Simulation summary

a-InGaZnO (In:Ga:Zn = 3:2:1), O atom (neighbours Ga at 1.89 Å (which has 4 O), Ga at 1.93 Å (3 O), Zn at 2.02 Å (5 O), In at 2.35 Å (5 O); 2.51 Å from the defect) at an O vacancy holding one H (charge +1; as H on metal; the missing O was bonded to 2 In, 1 Ga and 1 Zn; nearest metals Ga at 1.9 Å, Zn at 2.1 Å, In at 2.3 Å, In at 2.7 Å and In at 3.2 Å) | HSE06 ΔSCF on r2SCAN geometries (remark: not checked against measurements; a learned potential made the glass; without the cell's charged background, about 0.2 eV higher per unit of positive charge) | XPS chemical shift ΔE_b of the O 1s level relative to its mean in the defect-free film: 0.45 eV
hexagonal La2O3 (space group P-3m1), Al on La's site next to Sr on La's site, charge 0, spin 1/2, about C1 symmetry, nucleus: La with 7 O at 2.35 to 2.76 Å, 2.75 Å from the atom with the most spin | PBEsol on HSE06 geometries (remark: a lower, rearranged state exists) | Voronoi spin population of the atom: -0.006 electrons
amorphous In-Zn oxide (In:Zn = 1:5), H atom (neighbours Zn at 1.75 Å (which has 2 O), Zn at 1.87 Å (3 O); nearest O at 2.94 and 3.02 Å) at an O vacancy holding one H (charge 0; as H on metal; the missing O was bonded to 1 In and 3 Zn; nearest metals Zn at 1.7 Å, Zn at 2.0 Å, Zn at 2.2 Å, In at 2.7 Å and Zn at 3.2 Å) | DFT-r2SCAN (remark: not checked against measurements; a learned potential made the glass) | Fermi contact term of the ¹H hyperfine interaction: 130 MHz | smallest-magnitude principal value of the ¹H hyperfine tensor: 127 MHz | ¹H hyperfine interaction along the principal axis of second-strongest coupling: 128 MHz | principal hyperfine parameter A_ii of ¹H (largest in magnitude): 134 MHz
monoclinic HfO2 (space group P21/c), Zr on Hf's site next to interstitial N, charge +2, spin 1/2, about C1 symmetry, nucleus: Hf with 7 O at 2.03 to 2.26 Å and 1 N at 2.93 Å, 2.93 Å from the atom with the most spin | r2SCAN on HSE06 geometries (remark: the isotropic part lacks core polarization) | isotropic component of the ¹⁷⁷Hf hyperfine tensor: 22.5 MHz | ¹⁷⁷Hf anisotropic hyperfine parameter b (A∥ = a + 2b): 1.64 MHz
solid CaMg(hmds)4, molecular crystal, SG P1̄, 2 f.u./primitive cell, disordered structure treated as ordered | rev-vdW-DF2 (remark: this method missed its lab check on differences between like compounds; this functional's sublimation energies depend on the pseudopotentials) | energy of sublimation in the static-lattice approximation: 173.3 kJ/mol | molar enthalpy of sublimation at T = 298 K, taken as the electronic sublimation energy minus 2RT: 168.3 kJ/mol | negative of the intermolecular lattice energy: 186.2 kJ/mol | monomer relaxation energy E(optimized) − E(crystal geometry): -12.9 kJ/mol
Ge substituting for Al at the Σ3 (112)[11̄0] symmetric tilt grain boundary in RhAl with the CsCl structure, area per solute atom of 0.87 nm² | RPBE (remark: not checked against measurements) | change in ideal work of separation per segregant atom, Rice-Wang thermodynamic model, segregant at its most favourable site on either fracture surface (negative if embrittling): -1.04 eV
SiO₂-capped Si₀.₅Ge₀.₅(001) pseudomorphically strained to silicon, Si atom (bonded to 1 H at 1.62 Å, 2 Si at 2.33 to 2.34 Å and 2 Ge at 2.37 to 2.58 Å; bonded to the added H; 8.9 Å into the Si0.5Ge0.5 from the interface) at interstitial H (charge -1; 7.9 Å into the Si0.5Ge0.5 from the interface) in a stack | r2SCAN ΔSCF on HSE06 geometries (remark: atoms' shifts narrowly missed their lab check; one small model of the interface; the alloy is an ordered stand-in; the frozen core made Si's shifts 12% too large in test molecules) | ΔBE (Si 2p, same atom, with defect minus without): -0.46 eV
dissociation of adsorbed AlClI₃ into AlClI₂* and I* on Al-terminated NiAl(100) | harmonic transition-state theory on rev-vdW-DF2 (remark: this method missed its lab check on barriers) | log10(k_rev/s⁻¹) at 300 °C, per site at unit coverages: 11.1
gaseous SiH(OH)2, name: hydridodihydroxosilicon | binary-encounter-Bethe (BEB) theory on G0W0 levels//ωB97X-D3(BJ) (remark: this method missed its lab check) | total electron-impact ionization cross section at the peak: 7.44 Å²
reaction Ir(hfac)(CO)2* → Ir(hfac)(CO)* + CO* on Ir(211) precovered with 1.1 hfac per nm², 1.82 nm² cell, hfac: hexafluoroacetylacetonate | rev-vdW-DF2 (remark: this method missed its lab check on clean surfaces' barriers) | activation energy (E_a) relative to the adsorbed reactant state: 0.01 eV | TS energy vs. gas-phase reactant: -3.92 eV | TS energy shift, covered minus clean surface, gas-referenced: 0.26 eV
CH₃I adsorbed on Si-terminated ZrSi₂(021) (axes c < a < b) | rev-vdW-DF2 | shortest I–Zr bond length between adsorbate and surface: 3.01 angstrom | shortest I–Si bond length between adsorbate and surface: 3.13 angstrom | C–H bond distance in the adsorbate: 1.09 angstrom | C–I bond distance in the adsorbate: 2.22 angstrom
a-SiO₂ (4.1 OH/nm²), Ti atom (in a molecule with no bond to the surface; bonded to 4 Br) of intact adsorbed TiBr4, surface concentration Γ = 0.69 nm⁻² | r2SCAN ΔSCF on r2SCAN+rVV10 geometries (remark: its lab check passed, but had no case like this; one small patch, and a learned potential made the glass; the surface is metastable, as it has a lower form; its calibration, in a metal, may not carry over; less sure for a transition metal in a compound) | binding energy E_b of the titanium 2p3/2 level with respect to the vacuum level of the surface without adsorbates (calibrated to one measured line): 463.50 eV
alpha-Al₂O₃ (space group R3̄c, rhombohedral), Al-site Nb (Nb(Al)), charge +1, spin 1/2, about C1 symmetry, nucleus: Al with 6 O at 1.84 to 1.98 Å, 3.29 Å from the atom with the most spin | DFT-HSE06 (remark: the isotropic part lacks core polarization) | ²⁷Al principal hyperfine constant A_ii (smallest in magnitude): 18.6 MHz | intermediate-magnitude principal component of A(²⁷Al): 19.0 MHz | principal ²⁷Al hyperfine coupling of largest magnitude: 22.9 MHz
gaseous As(SH)3, name: tris(sulfanyl)arsine | G0W0@ωB97X-D3(BJ)//ωB97X-D3(BJ) (remark: not checked against measurements) | E_B of occupied level 8 (numbered from the HOMO, degenerate levels grouped): 22.5 eV | E_B of occupied level 9 (numbered from the HOMO, degenerate levels grouped): 24.2 eV
Si-I, complex formed by a substitutional S impurity and a substitutional S impurity (S(Si)–S(Si)), total spin moment of 1 μB in the +1 charge state and 0 μB in the 0 charge state | DFT-r2SCAN (remark: depends on the cell's size; from an extrapolated curve; such barriers missed their lab check, and real ones can be far lower) | classical electron capture barrier at charge +1 from the configuration coordinate diagram: 0.24 eV
anatase TiO₂ (space group I4₁/amd, tetragonal), Ti-site Co (Co(Ti)) | DFT-r2SCAN | Bader charge on Co for defect charge state q = +4: 1.80 e | Bader charge on Co for defect charge state q = +1: 1.82 e | Bader charge on Co for defect charge state q = 0: 1.74 e | Bader charge on Co for defect charge state q = -1: 1.58 e | Bader charge on Co for defect charge state q = -2: 1.48 e